DFT results

ordered Cs0.75Rb0.25Au in Im-3m was studied in PET-MAD-S 1.6 (machine-learned potential), where its ΔHf equals -0.3 eV atom⁻¹. Ti2NbRu3 in Cmmm was studied in PET-OMAD-S (machine-learned potential), where its ΔHf equals -0.6 eV atom⁻¹. Within DFT-PBE, MnNiSeTe in P3m1 (remark: doubtful) is found to have a ΔHf of -0.2 eV atom⁻¹. Ge2Si3 in C2/m was studied in PW91 (remark: doubtful: it includes the strain energy of another functional's geometry), where its ΔHf equals 0.0 eV atom⁻¹. Within DFT-PBE, CaTi2O4 in Cmcm is found to have a ΔHf of -3.0 eV atom⁻¹. Within DFT-r2SCAN, NiAs-type chromium monotelluride (remark: doubtful: it includes the strain energy of another functional's geometry) is found to have a ΔHf of -0.3 eV atom⁻¹. FeMn in P4/mmm was studied in DFT (LDA) (remark: doubtful: it includes the strain energy of another functional's geometry), where its ΔHf equals -0.1 eV atom⁻¹. Within rev-vdW-DF2, a 2D form of GeSb2SeTe3 in R3m (1 ML) is found to have a ΔHf of -0.1 eV atom⁻¹. Within DFT-r2SCAN, L12 TiNi3 in Pm-3m is found to have a ΔHf of -0.5 eV atom⁻¹. Experimentally, TiNi3 (P63/mmc) has a formation enthalpy of -140.3 kJ/mol. Within DFT-PBEsol, CsSeO4 in I4_1/amd is found to have a ΔHf of -0.9 eV atom⁻¹. YNi2Pt3 in Cmmm was studied in DFT-PBEsol, where its ΔHf equals -0.6 eV atom⁻¹. ordered In0.8Ga0.2As0.4Sb0.6 in R3m was studied in DFT-PBE (remark: doubtful: it includes the strain energy of another functional's geometry), where its ΔHf equals -0.2 eV atom⁻¹. YAlGaN3 in Cc was studied in DFT-PBEsol, where its ΔHf equals -1.2 eV atom⁻¹. Within DFT-PBE, Sn3Ge4Si2C in Cm is found to have a ΔHf of 0.3 eV atom⁻¹. InAlO3 in Cm was studied in PW91, where its ΔHf equals -2.2 eV atom⁻¹. Within DFT-r2SCAN, Ni6Ge2P in P-62m (remark: doubtful: it includes the strain energy of another functional's geometry) is found to have a ΔHf of -0.4 eV atom⁻¹. PbSi5Ge6 in Cm was studied in rSCAN (remark: doubtful: it includes the strain energy of another functional's geometry), where its ΔHf equals 0.1 eV atom⁻¹. Ga3AsP2 in Cc was studied in LAK (remark: doubtful: it includes the strain energy of another functional's geometry), where its ΔHf equals -0.5 eV atom⁻¹. Within vdW-DF-C09, TaWSi4 in Cmmm (remark: doubtful: it includes the strain energy of another functional's geometry) is found to have a ΔHf of -0.4 eV atom⁻¹. Within DFT-PBEsol, ordered YSc0.5In1.5Al0.5Ga0.5N4 in Cm (remark: doubtful: it includes the strain energy of another functional's geometry) is found to have a ΔHf of -0.7 eV atom⁻¹. Within DFT (LDA), Sb2Ge3O9 in P63/m is found to have a ΔHf of -1.7 eV atom⁻¹. SrCu4As2 in R-3m was studied in DFT (LDA) (remark: doubtful: it includes the strain energy of another functional's geometry), where its ΔHf equals -0.3 eV atom⁻¹. Within SevenNet-0 (machine-learned potential), chromium disilicide in P6_422 is found to have a ΔHf of -0.4 eV atom⁻¹. Measurements on it find a formation enthalpy of -83.7 kJ/mol (298 K, Knudsen effusion mass spectrometry). Within PET-OMat-S+D3(BJ) (machine-learned potential), AgInAsI in R3m is found to have a ΔHf of -0.2 eV atom⁻¹.